Simulation summary

Q: What does PBEsol on HSE06 geometries give for the P_Ge–Bi_Ge pair in diamond-cubic germanium (Fd-3m) (S = 1/2 center of roughly Cs symmetry in charge state +1, lattice constants from experiment) (remark: this charge is never the stable one)?
A: The total bismuth spin population is 0.09 electrons, the total germanium spin population is 0.76 electrons and the total phosphorus spin population is 0.15 electrons.

Task: estimate the hybrid DFT (HSE06) result for interstitial F in amorphous In-Ga-Zn oxide (In:Ga:Zn = 1:3:2) (mean over 5 sites with 1 Ga + 1 Zn around the defect's anion) (remark: a learned potential made the glass; not checked against measurements; a lower hop is often missed; one hop doesn't show how mobile it is).
Answer: minimum E_a for a single F hop (q = -1) 1.26 eV

Task: estimate the r2SCAN on HSE06 geometries result for the Sc_Al–Li_Al pair in wurtzite aluminum nitride (P6_3mc) (charge -1, spin 1/2, about Cs symmetry, nucleus: Li with 4 N at 1.95 to 2.29 Å, part of the defect, 2.29 Å from the atom with the most spin).
Answer: contact hyperfine coupling to the lithium-7 nucleus -5.29 MHz, ⁷Li dipolar hyperfine coupling T (A∥ = a_iso + 2T) 2.19 MHz, nuclear quadrupole coupling constant of lithium-7 -0.37 MHz and integrated spin magnetization in the atom's Voronoi volume 0.016 electrons

Task: estimate the PBEsol on HSE06 geometries result for Ti on Hf's site next to interstitial O in HfO2 (Pca21) (charge +1, spin 1/2, about C1 symmetry, nucleus: Ti with 8 O at 1.91 to 2.70 Å, part of the defect, 2.16 Å from the atom with the most spin) (remark: not checked against measurements; this charge is never the stable one; the electron may be partly the host's own; the sign means little, as η is near 1).
Answer: quadrupole coupling constant eQV_zz/h for titanium-47 -34.1 MHz